formula; symmetry; case; theory; result
Al; Fm-3m; solute element Cu at the (111)-oriented free surface, vicinal (332) face without reconstruction, 13.1 Å terraces separated by close-packed B ledges (triangular microfacets), one Cu solute per 8.5 Å of ledge, replacing an outermost-layer Al atom at the foot of the ledge; DFT (PBEsol); "height relative to the unrelaxed step edge -2.39 Å; lateral offset from the unrelaxed step edge toward the lower terrace 0.87 Å; shortest Cu-Al interatomic distance 2.74 Å"
Mo; Im-3m; solute element Ga at the (110)-oriented free surface, (5 4 -1) vicinal slab, no reconstruction, steps ∥ [1-11], terraces 11.5 Å across, 1 Ga/8.1 Å of step, Ga-for-Mo substitution at the step edge; DFT (PBEsol); "height relative to the unrelaxed step edge -0.05 Å; lateral offset from the unrelaxed step edge toward the lower terrace -0.05 Å; shortest Ga-Mo interatomic distance 2.69 Å"